DFT results

Cu (Fm-3m), Al on Cu's site at the coherent twin boundary on (111) by r2SCAN meta-GGA (remark: not checked against measurements) => segregation energy (on the site nearest the fault plane, negative if bound) -0.043 eV
BaPdAs (P-6m2), r2SCAN structure by r2SCAN + SOC + Boltzmann transport with a constant relaxation time (remark: the same calculation in r2SCAN missed its lab check on Hall coefficients for a constant mean free path; without dispersion, so weakly bound layers or chains may lie too far apart; so anisotropic that a polycrystal's value can lie far from the mean) => ordinary weak-field Hall coefficient at 295 K (negative if electron-like) (field along a) 3.28 ×10⁻¹⁰ m³/C, ordinary weak-field Hall coefficient at 295 K (negative if electron-like) (field along c) 5.22 ×10⁻¹⁰ m³/C, ordinary weak-field Hall coefficient at 295 K (negative if electron-like) (averaged over directions) 3.93 ×10⁻¹⁰ m³/C
polar orthorhombic (Pca21) Hf0.5Zr0.5O2 with Y on 12.5% of the cation sites and Ta on 12.5% of the cation sites, relaxed lattice parameters and positions (zero stress), one Hf12Zr12Y4Ta4O64 SQS, no configurational averaging by r2SCAN meta-GGA => mean static permittivity (at fixed strain) 25.2, static permittivity along the long axis a (at fixed strain) 21.5, static permittivity along b (at fixed strain) 27.6, static permittivity along the polar axis c (at fixed strain) 26.5
gas-phase dissociative electron attachment e⁻ + SiH(NsBu2) → SiH⁻ + NsBu2 by B2GP-PLYP-D3(BJ)//ωB97X-D3(BJ) (remark: not checked against measurements) => thermochemical threshold energy at 0 K 2.84 eV
adsorbed hydrogen atom on freestanding single-layer arsenene (β phase) by HSE06 hybrid DFT (remark: such values missed their lab check) => transition level above valence band (+1/0) 0.96 eV, transition level below conduction band (+1/0) 1.32 eV, transition level relative to the vacuum level (+1/0) -4.90 eV, transition level above valence band (0/-1) 1.72 eV, transition level below conduction band (0/-1) 0.55 eV, transition level relative to the vacuum level (0/-1) -4.14 eV
Al2O3/SiO2 (IL)/Si(001), Si atom (bonded to 4 O at 1.58 to 1.63 Å; 2.1 Å into the amorphous SiO2 from the SiO2/Al2O3 interface nearest the channel's upper face) in a stack by r2SCAN ΔSCF on HSE06 geometries (remark: atoms' shifts narrowly missed their lab check; one small model of the interface; the frozen core made Si's shifts 12% too large in test molecules; includes this model's interface dipole) => core-level Si 2p binding-energy shift (relative to the mean line inside the Si) 3.86 eV
wet-etch step in which aqueous HF2⁻ breaks the Sn-O bond of the SnO2 cluster model Sn(OH)3-OSn(OH)3, 1 M etchant, 3 more waters treated explicitly, bond from the metal to the incoming group forms first by ωB97M-V/C-PCM//B3LYP-D4 (remark: this method missed its lab check; the metal has fewer neighbors than in many solids, so may react far more easily than its film; the metal may hold too few waters; ωB97M-V's barriers on metals are below measured ones; forms with a further bridge, which can be much lower, were left out) => Gibbs energy barrier at 25 °C (largest rise from the reactants or any minimum reached first) 53.8 kJ/mol, log10 of the Eyring rate per bond in s⁻¹ (25 °C, 1 mol/L of etchant) 3.4
polar dissociation of an isolated IF4 molecule to IF3⁺ and F⁻ by electron impact by PBE0-D3(BJ)//ωB97X-D3(BJ) (remark: not checked against measurements) => thermochemical threshold energy at 0 K 9.72 eV
gaseous BCl3(OMe2), name: trichloro(dimethyl ether)boron by ωB97M-V without VV10//ωB97X-D3(BJ) (remark: not checked against measurements) => mean static electronic polarizability 12.9 Å³
splitting of Ir(CH2CHCH2)(CO)2* into co-products Ir(CO)2* and CH2CHCH2* on the (211) face of iridium by r2SCAN+rVV10//rev-vdW-DF2 (remark: the same calculation in rev-vdW-DF2 missed its lab check) => activation barrier from the adsorbed reactant 0.32 eV
diamond cubic Si (Fd-3m), Te on Si's site, charge +2, atom: Si with 3 Si at 2.35 Å and 1 Te at 2.62 Å, 2.6 Å from the defect by HSE06 ΔSCF on r2SCAN geometries (remark: such values missed their lab check; one k-point can split like atoms by about 0.3 eV; the frozen core may make Si's shifts 10 to 20% too large) => core-level Si 2p binding-energy shift (relative to the perfect crystal) 1.36 eV
SiClI3 adsorbate on Mo5Si3(110), Si-terminated by rev-vdW-DF2 (remark: some starts fell apart, so it may be short-lived) => zero-point energy change on adsorption 0 eV, net Bader charge on the adsorbate -0.57 e, work function change on adsorption (one adsorbate per 1.01 nm²) -0.13 eV, highest harmonic wavenumber of the adsorbate 442 cm-1